Computed values

DFT-r2SCAN run on Ti on SiGe(110) finished: interface energy = -1.18 J/m²